{"formula": "pair of neutral Cu and Pt atoms in vacuum", "case": "lowest electronic state found, positive if the Pt end is positive", "xc": "scalar-relativistic r2SCAN", "dipole moment at a separation of 1.4 Å [D]": 0.23, "dipole moment at a separation of 1.5 Å [D]": -0.20, "dipole moment at a separation of 1.6 Å [D]": -0.53, "dipole moment at a separation of 1.8 Å [D]": -1.02, "dipole moment at a separation of 2 Å [D]": -1.34, "dipole moment at a separation of 2.2 Å [D]": -1.56}
{"formula": "amorphous mixed oxide of indium, gallium and zinc in the atomic proportions 3:1:1", "case": "O atom (bonded to 4 In at 2.10 to 2.28 Å), defect-free, quenched sample 2", "xc": "LAK on r2SCAN geometries", "remark": "such values missed their lab check; a learned potential made the glass", "nuclear quadrupole coupling constant C_Q of ¹⁷O [MHz]": 2.59}
{"formula": "aqueous equilibrium [Ni(SO4)(H2O)5] + SO4²⁻ ⇌ [Ni(SO4)2(H2O)4]²⁻ + H2O", "case": "ligand, in any protonation state: sulfate", "xc": "PBE0-D3(BJ)/SMD//B3LYP-D4 with 12 explicit outer waters", "remark": "the same calculation in ωB97M-V/SMD missed its lab check; the method's mean absolute error on like measurements is 2.2 log units; a structure keeps a stray imaginary mode", "binding constant expressed as log10 K at 25 °C": 3.4}
{"formula": "indium gallium zinc oxide", "sg": "P2/m", "case": "substitutional Se on the O site, Ga and Zn ordered in rows, charge +3, spin 1/2, on the O site with 1 Ga and 3 In at a mean 2.15 Å, about C1 symmetry, nucleus: O with 1 Zn at 2.00 Å, 2 In at 2.18 to 2.19 Å and 1 Se at 2.28 Å, 2.28 Å from the atom with the most spin", "xc": "DD-PBE0 on HSE06 geometries", "remark": "this charge is never the stable one", "Fermi contact hyperfine coupling a_iso of ¹⁷O [MHz]": -112, "¹⁷O dipolar hyperfine coupling T (A∥ = a_iso + 2T) [MHz]": -52.3, "¹⁷O quadrupolar coupling constant CQ [MHz]": -4.63, "integrated spin magnetization in the atom's Voronoi volume [electrons]": 0.325}
{"formula": "amorphous TiN with one Ti atom replaced by W", "case": "mean over sites", "xc": "RPBE on r2SCAN geometries", "remark": "not checked against measurements; a learned potential made the glass; sites were chosen for an easy hop of the host's atom", "vacancy binding energy, Eb, with a neighbouring Ti vacancy (positive if attractive) [eV]": 0.00}
{"formula": "4H-carborundum", "sg": "P63mc", "case": "complex of substitutional Cl on the C site and a vacant Si site, 4H polytype, charge +1, spin 1, on the hexagonal site of Si and the quasi-cubic site of C, about Cs symmetry, nucleus: C with 3 Si at 1.83 to 1.84 Å, with the most spin, mean of 2 alike", "xc": "PBEsol on HSE06 geometries", "¹³C isotropic hyperfine parameter a_iso [MHz]": 44.4, "b(¹³C) (where A∥ = a + 2b) [MHz]": 21.2, "integrated spin magnetization in the atom's Voronoi volume [electrons]": 0.494}
{"formula": "hydrolytic ring opening of the silicon nitride model cluster Si(NH2)2NH(SiH2NH)2 at the Si–N bond of Si(NH2)2-NH with H3PO4 assistance in aqueous solution", "case": "3 further explicit waters, etchant at 1 mol/L, associative path", "xc": "LC-ωPBE-D3(BJ)/SMD//B3LYP-D4", "remark": "this method missed its lab check; in ωB97M-V/SMD it lies below a neighboring minimum, so is no barrier from that side", "ΔG‡ of TS2 (2 H transfers) measured from the separated reactants at 25 °C [kJ mol⁻¹]": -6.5}
{"formula": "surface reaction SiCl2* → SiCl* + Cl* on the Si-terminated IrSi(011) surface (axes b < a < c)", "xc": "r2SCAN+rVV10//rev-vdW-DF2", "remark": "not checked against measurements", "energy change of the surface reaction, each species adsorbed on its own [eV]": -0.03}
{"formula": "amorphous In-Zn-O with In:Zn = 1:1", "case": "O atom (bonded to 3 In and 1 Zn; 3.98 Å from the defect) at an O vacancy holding two H (charge +2; as one H on metal and a hydroxyl; the missing O was bonded to 3 In and 1 Zn; nearest metals Zn at 1.9 Å, In at 2.2 Å, In at 2.2 Å, In at 2.7 Å and Zn at 3.3 Å)", "xc": "DFT-r2SCAN", "remark": "not checked against measurements; a learned potential made the glass; the structure isn't a minimum in HSE06; without the cell's charged background, about 0.2 eV higher per unit of positive charge; with the core hole its sign may differ", "initial-state O 1s core-level binding energy shift relative to the O average in the defect-free film [eV]": 0.47, "initial-state contribution to the O 1s binding energy shift, referenced to the same atom with no defect present [eV]": -0.06}
{"formula": "amorphous In-Ga-Zn oxide (In:Ga:Zn = 4:2:3)", "case": "O atom (bonded to 1 In, 1 Ga and 1 Zn; 3.65 Å from the defect) at an O vacancy (charge 0; the missing O was bonded to 2 In and 2 Zn; nearest metals In at 1.7 Å, In at 2.2 Å, Zn at 2.2 Å, Zn at 2.6 Å and In at 3.4 Å)", "xc": "HSE06 on r2SCAN geometries", "remark": "such values missed their lab check; a learned potential made the glass", "nuclear quadrupole coupling constant C_Q of ¹⁷O [MHz]": 4.19}
{"formula": "amorphous Nb2O5 with one added Al atom", "case": "charge +3, mean over cells", "xc": "DFT-r2SCAN", "remark": "a learned potential made the glass", "Bader charge of Al in the initial state of the migration [e]": 2.59, "total magnetic moment in the initial state of migration [μ_B]": 0, "nearest-neighbour distance of Al in the initial state of migration [Å]": 1.75, "E_strain(IS) of the amorphous host, migration [eV]": 3.95}
{"formula": "InF3(01-12) slab", "case": "reaction InI2* + F* + HI(g) → InI3* + HF(g) at a top In atom (originally bonded to 6 F), 1.17 nm² cell", "xc": "r2SCAN+rVV10", "remark": "not checked against measurements; a state may be metastable", "energy change on ligand uptake [eV]": 0.05}
{"formula": "P substituting for one Al atom at a depth of 4.4 Å in Al/Ir-terminated IrAl(110)", "xc": "rev-vdW-DF2", "P height above the topmost atoms of the clean surface [Å]": -4.36, "distance of P from the ideal lattice position [Å]": 0.04, "d_min(P–Ir) [Å]": 2.42, "Bader charge on P [e]": 0.18, "maximum atomic displacement d_max in the host [Å]": 0.10}
{"formula": "GaMe3 adsorbed on bare AlN(10-10)", "case": "coverage 1.08 per nm², reacted: split into GaCH3 (on Al and N) and 2 × CH3 (on Al), 2 Ga-C bonds opened", "xc": "rev-vdW-DF2//r2SCAN+rVV10", "remark": "not checked against measurements; other products may be lower", "reactive adsorption energy from the gas (negative if exothermic) [eV]": -2.36}
{"formula": "diamond cubic elemental silicon", "case": "complex of Ag at a substitutional site and H at an interstitial site, charge -1, spin 1/2, about Cs symmetry, nucleus: Si with 4 Si at 2.35 to 2.36 Å, 3.8 Å from the atom with the most spin, mean of 2 alike, the higher in axial coupling's size of 2 such", "xc": "DFT-HSE06", "remark": "not fully relaxed; the isotropic part lacks core polarization", "²⁹Si a_iso [MHz]": -11.5, "²⁹Si anisotropic hyperfine parameter b (with A∥ = a + 2b) [MHz]": -2.09}
{"formula": "a-In2O3", "case": "In atom (bonded to 6 O at 2.10 to 2.40 Å), defect-free, quenched sample 3", "xc": "DFT-r2SCAN", "remark": "such values missed their lab check, which had only other elements; a learned potential made the glass", "¹¹⁵In quadrupole coupling C_Q (eQV_zz/h) [MHz]": -215, "quadrupolar asymmetry parameter ηQ": 0.40}
{"formula": "amorphous In-Ga-Zn oxide (In:Ga:Zn = 2:2:1)", "case": "H atom (of a hydroxyl; nearest O at 0.970 and 2.11 Å; its O has Zn at 2.04 Å (which has 5 O), In at 2.23 Å (6 O), In at 2.38 Å (7 O)) at interstitial H (charge +1; as a hydroxyl; nearest metals In at 2.5 Å, In at 2.7 Å, In at 2.7 Å, In at 2.7 Å and Zn at 2.7 Å)", "xc": "LAK on r2SCAN geometries", "remark": "such values missed their lab check, which had only other elements; a learned potential made the glass; includes a lasting rearrangement of the glass", "²H C_Q [MHz]": 0.278, "quadrupolar asymmetry parameter ηQ": 0.05}
{"formula": "reaction 1/2 [Al(N(CH3)2)3]2(g) + CoCp(CO)2(g) + H2(g) → CoAl(s) + CH3CHCH2(g) + 3 CH3NCH2(g) + C2H4(g) + 2 CO(g)", "xc": "rev-vdW-DF2", "remark": "this method missed its lab check, putting depositions too far uphill", "ZPE-uncorrected reaction energy (electronic energies only) [eV]": 5.02, "reaction free energy ΔG(T = 200 °C, pi = 1 bar for each gas) [eV]": 1.02, "reaction free energy ΔG(T = 300 °C, pi = 1 bar for each gas) [eV]": 0.25, "reaction free energy ΔG(T = 400 °C, pi = 1 bar for each gas) [eV]": -0.52}
{"formula": "the reaction NO* → N* + O* on Ni/Si-terminated NiSi(111)", "xc": "harmonic transition-state theory on rev-vdW-DF2", "remark": "this method missed its lab check on barriers", "200 °C forward rate constant, log10(k/s⁻¹)": 11.7, "300 °C forward rate constant, log10(k/s⁻¹)": 11.9, "400 °C forward rate constant, log10(k/s⁻¹)": 12.1, "300 °C reverse rate constant per site at unit coverages, log10(k/s⁻¹)": -10.4}
{"formula": "diamond-cubic germanium", "sg": "Fd-3m", "case": "complex of N at a substitutional site and H at an interstitial site, at the measured lattice, charge 0, atom: Ge with 1 N at 2.08 Å and 3 Ge at 2.43 to 2.51 Å, 2.1 Å from the defect", "xc": "r2SCAN ΔSCF", "remark": "such values missed their lab check; one k-point can split like atoms by about 0.3 eV", "Ge 2p core-level shift (CLS) referenced to the ideal bulk crystal [eV]": 0.56, "initial-state contribution to the Ge 2p core-level shift relative to the perfect crystal [eV]": 0.51, "core-hole screening component of the germanium 2p XPS chemical shift vs. the defect-free crystal [eV]": 0.05}
{"formula": "unpassivated Cu(100) surface", "case": "reaction SiMe3(NMe2) → SiMe3* + NMe2* (dissociative adsorption), 1.01 nm² cell", "xc": "r2SCAN+rVV10", "TS bond length of the Si–N bond that is cleaved [Å]": 2.33, "lower bound on the imaginary frequency of the transition state [cm-1]": 194}
{"formula": "CaZrO3 in its perovskite form", "case": "stress-free, space group Pnma, pseudocubic axes a ≤ b ≤ c, single domain at 0 K and fixed strain", "xc": "r2SCAN+rVV10 with PBEsol's Born charges and ε∞", "smallest eigenvalue of the static dielectric tensor": 28.7, "intermediate principal static dielectric constant": 29.4, "static dielectric constant εs (largest principal component)": 49.5}
{"formula": "O vacancy near the interface of SiO2 on polar 4H-SiC surfaces", "case": "4.0 Å into the amorphous SiO2 from interface 1, the Si face, (0001), of 4H-SiC against SiO2, at a site bonded to 2 Si", "xc": "DFT-HSE06", "remark": "one site in one model; one charge is only metastable; this method missed its lab check; includes rebonding", "fixed-geometry +1 → 0 level above the valence-band edge of 4H-SiC [eV]": 2.64, "E_relax after vertical transition (+1 → 0) [eV]": 2.88, "mass-weighted distortion ΔQ (+1/0) [amu^½ Å]": 11.4}
{"formula": "GeAsSe", "sg": "Pnna", "case": "N at an interstitial site", "xc": "DD-RSH-CAM", "remark": "this charge state isn't settled", "dNN(N–As) at q = +3 [Å]": 1.78, "dNN(N–As) at q = +2 [Å]": 1.83}
{"formula": "OsHfSi", "sg": "P-62m", "xc": "DFT-PBEsol", "remark": "not checked against measurements; the lattice has imaginary phonons at 295 K in one or more functionals", "Fermi surface area (both spin channels included) [Å⁻²]": 21.3, "average Fermi velocity [×10⁵ m/s]": 5.43, "g(EF), electronic density of states per atom at the Fermi level [states/(eV atom)]": 0.417}
{"formula": "the reaction AlH3(N(CH3)3)* → AlH3* + N(CH3)3* on Al/Rh-terminated RhAl(110)", "xc": "harmonic transition-state theory on RPBE//rev-vdW-DF2", "remark": "it probably has a faster way to split", "200 °C forward rate constant, log10(k/s⁻¹)": 6.0, "300 °C forward rate constant, log10(k/s⁻¹)": 7.4, "400 °C forward rate constant, log10(k/s⁻¹)": 8.4, "300 °C reverse rate constant per site at unit coverages, log10(k/s⁻¹)": 10.5, "log10 of the reactive uptake coefficient per gas-surface collision at T = 300 °C": 0.0}
{"formula": "rutile tin(IV) oxide", "case": "substitutional Y on the Sn site", "xc": "DD-RSH-CAM", "remark": "a lower state may be missing; the host's gap may be too wide; this method missed its lab check", "ε(0/1-) − Ev [eV]": 1.76, "Ec − ε(0/1-) [eV]": 2.38}
{"formula": "the gas-phase dissociation AlMe3(CO) → AlMe2(CO) + CH3", "xc": "CCSD(T)//ωB97X-D3(BJ)", "remark": "not checked against measurements", "BDE(0 K) [eV]": 3.16}
{"formula": "gas-phase reaction Si(CH3)3(OCH3) + Si(OCH3)(OSiH3)3 → Si(CH3)3(OSi(OSiH3)3) + CH3OCH3", "case": "second reactant: a molecular model of a methoxy group; surface modeled: silica", "xc": "PBE0-D3(BJ)//ωB97X-D3(BJ)", "remark": "not checked against measurements", "enthalpy of reaction at 298 K [kJ mol⁻¹]": -44.5}
{"formula": "a-HfO2/a-InGaZn4O7 interface with a nearby oxygen vacancy", "case": "2.9 Å into the amorphous InGaZn4O7 from interface 2, total charge 0, reaction: the O vacancy + H2 → 2 H on its cations", "xc": "DFT-r2SCAN", "remark": "one path at one site in one model; not checked against measurements", "apparent reaction barrier measured from the isolated neutral site and gaseous H2 [eV]": 1.04, "final-state energy on the reaction path, measured from the unreacted neutral site and isolated H2 [eV]": -0.39}
{"formula": "bare Ru(0001)", "case": "(cyclopentadienyl)tris(dimethylamido)hafnium adsorbed on a full inhibitor layer of 1,3-dimethylimidazol-2-ylidene (bound by IMe → C5H7N2* + ½ H2; 3.8 per nm²), 1.57 nm² cell, gas at 10 Pa", "xc": "transition-state theory on rev-vdW-DF2//r2SCAN+rVV10", "remark": "not checked against measurements; with estimated vibrations", "log10(θ) at adsorption-desorption equilibrium for the intact molecule, 250 °C, reactions ignored": -10.4}
{"formula": "the reaction SiCl2CH2CHCH2* → CH2CHCH2* + SiCl2* on Co/Si-terminated CoSi(100)", "xc": "harmonic transition-state theory on r2SCAN+rVV10//rev-vdW-DF2", "remark": "the same calculation in rev-vdW-DF2 missed its lab check on barriers; the slab's lower magnetic state isn't used", "200 °C forward rate constant, log10(k/s⁻¹)": 4.2, "300 °C forward rate constant, log10(k/s⁻¹)": 5.7, "400 °C forward rate constant, log10(k/s⁻¹)": 6.7, "300 °C reverse rate constant per site at unit coverages, log10(k/s⁻¹)": 7.5}